Within DFT-r2SCAN, Fe2MoO6 [R3m] is found to have a stabilisation energy of non-collinear magnetic order with respect to the lowest-energy collinear order of 10.7 meV per magnetic atom, a non-collinear energy gain ΔE at fixed cell and atomic positions of 20.9 meV per magnetic atom, a noncoplanar energy gain ΔE vs. the lowest collinear or coplanar spin arrangement of 0.0 meV per magnetic atom, an energy lowering from the trial's own spin structure to the most stable one found, whether collinear or non-collinear of 12.2 meV per magnetic atom, an angle between the nearest non-collinear spins of 120 deg and a net magnetization per magnetic atom after relaxation of the spin directions of 0.00 Bohr magnetons.